DFT results

AlY3Br3 (100) [#221] | RPBE | adsorption energy of atomic hydrogen at the GGA-RPBE level: -0.13 eV
TaTi24N26 [#156] | r²SCAN | area-weighted mean surface energy from the Wulff construction: 0.79 J m-2 | area fraction of the dominant facet family in the Wulff shape: 65 % | ECS flatness: 4.41 | elongation of the Wulff shape: 1 | sphericity of the Wulff shape: 0.61 | formation energy E_f of 5 nm NPs: -1.768 eV per atom
orthorhombic Mo3Sc2O12 | r²SCAN | density: 3.06 g/cc | decomposition energy ΔEd (compound minus competing phases): -67 meV atom⁻¹ | cohesive energy (E_coh): 6.14 eV per atom
ordered Sn0.1Ge0.7Si0.2 [#4] | r²SCAN | magnetic moment: 0.00 μB per atom
Co2SiP [#14] | r²SCAN | shear modulus: 135 GPa | elastic modulus: 334 GPa
ordered Ta0.5Nb0.5C [#129] | GGA-PBEsol | bulk modulus B0: 334 GPa
Mo2AlLiN4 (100) [#58] | r²SCAN | surface energy: 2.73 J m-2
GaAgBa2O4 [#123] | r²SCAN | volume: 16.5 A^3/atom
Ta2Ti2HfC4As [#194] | GGA-PBEsol | ΔEf: -0.92 eV per atom
AgAl(CO3)(OH)2 [#74] | r²SCAN+rVV10 | volume: 9.9 A^3/atom
Co13Mn6 [#148] | r²SCAN | largest local moment: 3.33 μ_B | saturation magnetic polarisation Js: 2.33 T | magnitude of the spin polarisation P at the Fermi energy: 1 % | energetic preference for ferromagnetism over the lowest-lying alternative ordering: 66 meV per magnetic atom
KPdSe2 [Cmcm] | a learned potential, on a structure that the potential relaxed and DFT didn't | volume of the MLFF-optimized structure without DFT optimization: 25.40 A^3/atom | ΔEf with both energy and relaxation from an ML potential instead of DFT: -0.653 eV per atom | MLIP energy above competing phases (MLIP-relaxed structure, no DFT relaxation): 141 meV atom⁻¹
ScAl3N4 [Pm-3m] | HSE | ΔEf: -1.37 eV per atom
W16Nb4Ta14CsS4 [#123] | r²SCAN | volume: 18.1 A^3/atom
Pd5Fe3Mn [#5] | r²SCAN | bulk modulus B0: 163 GPa
CsSe4S5 [P-1] | HSE | calculated Eg: 1.58 eV
CuAu-ordered AlCuSe2 | r²SCAN+rVV10 | magnetic moment: 0.00 μB per atom
LaSb3Se6 [P21/m] | r²SCAN+rVV10 | density: 5.64 g/cc | decomposition energy ΔEd (compound minus competing phases): 10 meV atom⁻¹ | cohesive energy (E_coh): 3.68 eV per atom
Fe2GeO4 [#227] | HSE | calculated direct band gap: 2.15 eV | density: 5.52 g/cc | decomposition energy ΔEd (compound minus competing phases): -26 meV atom⁻¹; vs observed: optical gap = 2.3 eV (spinel, single crystal, approximate, optical absorption edge), density = 5.51 g/cm³ (spinel, X-ray density, natural brunogeierite)
CaBa2H6 (0001) [#164] | r²SCAN+rVV10 | surface energy: 0.58 J m-2
CsTaP2O8 [#147] | HSE | calculated Eg: 5.39 eV
SrLiAs [#62] | r²SCAN+rVV10 | Eb (hydrogenic donor): 34.0 meV | aB* of a hydrogen-like donor: 12.2 Å | effective static dielectric constant seen by a point charge: 16.9
LaPS4 [#142] | r²SCAN | density: 3.27 g/cc | decomposition energy ΔEd (compound minus competing phases): -141 meV atom⁻¹ | cohesive energy (E_coh): 4.52 eV per atom
ZrTl2O3 [#62] | r²SCAN | ΔEf: -2.16 eV per atom
TaO5As [#36] | r²SCAN | volume: 15.6 A^3/atom
Ru4TiBa6CsO18 [#164] | GGA-PBEsol | density: 6.17 g/cc | decomposition energy ΔEd (compound minus competing phases): 15 meV atom⁻¹ | D(EF): 0.27 per eV per atom
Re2Mn4Fe8Si4Bi5 [#65] | r²SCAN | magnetic moment: 1.54 μB per atom
PtAgO3 [#2] | r²SCAN | magnetic moment: 0.00 μB per atom
In2Hg5Te8 (110) [#119] | r²SCAN+rVV10 | surface energy: 0.34 J m-2
Ga8O11F2 [#12] | HSE | calculated direct band gap: 4.39 eV | calculated SOC-corrected band gap: 4.32 eV
NaCl-type HfC | GGA-PBEsol | magnetic moment: 0.00 μB per atom
BeCuCo2Si4 [#166] | r²SCAN | magnetic moment: 0.00 μB per atom